First-principles data

| Formula | Symmetry | Theory | Remark | Energy relative to the P63mc structure [meV/atom] |
|---|---|---|---|---|
| WN | F-43m | revPBE | doubtful: it includes the strain energy of another functional's geometry | 364.4 |
| B1 silicon carbide | - | GFN1-xTB (tight binding) | - | 821.0 |